Computed values

LDA+SOC gives a 2D sheet of HfZrTiS6 an electron affinity of 5.81 eV.
DFT (PBEsol) gives a (10-10) film of MgYTl (about 13 Å thick, with In for the outermost Tl) an average nearest-neighbor distance ⟨d<sub>NN</sub>⟩ of 2.980 Å, a distance between the outermost atomic planes of 11.62 Å and a nearest-neighbor distance between a substituted site and the rest of the film of 2.925 Å.
DFT (LDA) predicts that Fe<sub>6</sub>Ge<sub>2</sub>P (space group P-62m) has a mean density of states in a window of roughly ±0.4 eV centred on E<sub>F</sub> of 0.838 states/eV per atom, a spin polarization near the Fermi level of -77.99 % and a maximum local spin moment of 2.346 μ_B.
DFT (PBEsol) gives a PdNiGeSi(100) slab (space group Pmn2<sub>1</sub>) (8.3 Å thick film) a theoretical VBM–CBM gap of 0.00 eV.
DFT (r2SCAN) predicts that RuCo<sub>2</sub>Ni (space group P4/mmm) has a mean density of states in a window of roughly ±0.4 eV centred on E<sub>F</sub> of 0.866 states/eV per atom, a spin polarization near the Fermi level of -29.25 % and a maximum local spin moment of 2.010 μ_B.
r2SCAN+rVV10 gives the neutral Cu self-interstitial in SrCuCrS<sub>3</sub> (space group P2<sub>1</sub>/m) (24-atom supercell, referenced to the pure elements) a formation enthalpy of 1.62 eV.
HISS gives a Ge atom occupying a Si lattice site (site 1 of 3) in TiSi<sub>6</sub>C<sub>7</sub> (space group Imm2) (3.33% Ge-doped) (remark: doubtful: the cell isn't fully relaxed) a theoretical width of the largest electronic gap close to E<sub>F</sub> of 2.375 eV and a theoretical gap between the highest occupied and lowest unoccupied levels of 2.375 eV.
DFT (LDA) gives a Sb<sub>5</sub>Se<sub>5</sub>S<sub>2</sub>(100) slab (space group C2/m) (19.7 Å thick film) a mean density of states in a window of roughly ±0.2 eV centred on E<sub>F</sub> of 0.316 states/eV per atom.
DFT (PBEsol) gives Cu<sub>6</sub>InSn (space group P-6m2) an incompressibility of 128 GPa.
DFT (r2SCAN) predicts that La substituting for Y (site 3 of 3) in MgY2Zn3 (space group P-3m1) (1 in 12) has a mean density of states in a window of roughly ±0.4 eV centred on E<sub>F</sub> of 0.476 states/eV per atom.
PBEsol+DMFT gives a neutral Ba vacancy in BaTiH<sub>4</sub> (space group R-3m) (42 atoms per supercell) (remark: doubtful: the cells may differ in a second way, such as a distortion that only some of them made, so their differences needn't come from the stated change) a maximum PM-phase persistent d-shell moment of 0.078 μ_B and an instantaneous d-shell moment (maximum over sites) of 1.633 μ_B.
WC gives a Pd<sub>5</sub>Au<sub>2</sub>Zn<sub>2</sub>(001) slab (space group C2/m) (11.3 Å thick film) a mean density of states in a window of roughly ±0.2 eV centred on E<sub>F</sub> of 0.624 states/eV per atom.
DFT (r2SCAN) predicts that a two-dimensional structure of PtSnNb<sub>2</sub>S<sub>8</sub> has a mean density of states in a window of roughly ±0.4 eV centred on E<sub>F</sub> of 0.308 states/eV per atom.
hybrid DFT (HSE06) gives the (100) surface of Cs2SnCl4Br2 (space group I4/mmm) (3.8 Å film) a theoretical VBM–CBM gap of 3.92 eV.
hybrid DFT (HSE06) predicts that a SrAu<sub>2</sub>SiSe<sub>4</sub>(010) slab (space group I222) (7.7 Å thick film) has a theoretical E<sub>g</sub> (direct) of 2.485 eV.
WC gives an AuAg<sub>4</sub>Al(010) slab (space group Cmmm) (12.5 Å thick film) a mean density of states in a window of roughly ±0.2 eV centred on E<sub>F</sub> of 0.298 states/eV per atom.
DFT (PBEsol) gives Mg<sub>2</sub>Fe<sub>3</sub>P (space group R-3m) (remark: not the ground state) a mean density of states in a window of roughly ±0.4 eV centred on E<sub>F</sub> of 0.777 states/eV per atom, a spin polarization near the Fermi level of -34.84 %, a G<sub>Hill</sub> of 88.24 GPa, a VRH Young's modulus of 218.8 GPa, a C<sub>11</sub> of 262.0 GPa and a C<sub>12</sub> of 76.71 GPa.
hybrid DFT (HSE06) gives the (11-20) surface of Pb2SeTe (space group R3m) (4.3 Å film) an average nearest-neighbor distance ⟨d<sub>NN</sub>⟩ of 2.936 Å, a height difference between the highest and lowest nuclei in the film of 1.941 Å and a min. internuclear distance of 2.838 Å.
AM05 predicts that a neutral Ni-on-Mg antisite defect in Mg<sub>4</sub>RhNi (space group I422) (24 atoms per supercell) has a mean density of states in a window of roughly ±0.4 eV centred on E<sub>F</sub> of 0.572 states/eV per atom.
DFT (r2SCAN) predicts that In<sub>2</sub>B<sub>2</sub>PAs<sub>3</sub> (space group P-4m2) has an atomic volume of 19.8 Å3/atom.
r2SCAN+SOC predicts that a neutral Ta vacancy (next to 8 Mo) in Ta<sub>4</sub>Mo<sub>3</sub>Ir (space group Pmmm) (32-atom supercell, referenced to the pure elements) has a formation enthalpy of 5.32 eV.
DFT (r2SCAN) predicts that a Se atom occupying an In lattice site in InSb (space group P3m1) (1 of 18 replaced) has a cell length a of 4.642 Å, a lattice parameter c of 7.604 Å, a mean distance between the dopant and its 4 nearest neighbours of 2.894 Å and a ΔV/V (per-atom volumes) of 0.716 %.
SOGGA predicts that ordered Zn<sub>0.5</sub>Cd<sub>0.5</sub>N<sub>6</sub> (space group P1) has a harmonic mean of the directional hole effective masses of 2.936 m_0.
DFT (PBEsol) predicts that MgCd<sub>4</sub>Se<sub>2</sub>Te<sub>3</sub> (space group Cm) has a formation energy from the elements of -0.55 eV atom⁻¹.
DFT (r2SCAN) gives a Lu<sub>5</sub>Ir<sub>2</sub>(001) slab (space group C2/c) (7.0 Å thick film) an average nearest-neighbor distance ⟨d<sub>NN</sub>⟩ of 2.680 Å, a height difference between the highest and lowest nuclei in the film of 5.628 Å and a min. internuclear distance of 2.623 Å.
WC predicts that Ag<sub>2</sub>TlAsS<sub>4</sub> (space group I222) has a conduction-band effective mass of 0.93 m_0.
DFT (PBEsol) predicts that a neutral Sn vacancy in Ni2SnSb (space group P-6m2) (32-atom cell) has a mean density of states in a window of roughly ±0.4 eV centred on E<sub>F</sub> of 0.526 states/eV per atom.
DFT (PBEsol) predicts that a MgPt<sub>5</sub>Ag<sub>2</sub>(100) slab (space group I4/mmm) (3.9 Å thick film) has an E<sub>vac</sub> − E<sub>F</sub> of 4.99 eV.
DFT (r2SCAN) gives ZrTi5 (space group P-62m) a mean density of states in a window of roughly ±0.2 eV centred on E<sub>F</sub> of 1.006 states/eV per atom.
DFT (LDA) predicts that an InAu<sub>2</sub>Sb(100) slab (space group Pmmn) (6.6 Å thick film) has an E<sub>vac</sub> − E<sub>F</sub> of 4.70 eV.
r2SCAN+rVV10 predicts that Rb<sub>2</sub>FeH<sub>4</sub> (space group I4/mmm) has a mean density of states in a window of roughly ±0.4 eV centred on E<sub>F</sub> of 0.508 states/eV per atom, a spin polarization near the Fermi level of -94.51 % and a maximum local spin moment of 2.104 μ_B.
DFT (r2SCAN) predicts that a MgZr<sub>3</sub>N<sub>4</sub>(100) slab (space group I4/mmm) (6.8 Å thick film) has an average nearest-neighbor distance ⟨d<sub>NN</sub>⟩ of 2.190 Å, a height difference between the highest and lowest nuclei in the film of 4.657 Å and a min. internuclear distance of 2.138 Å.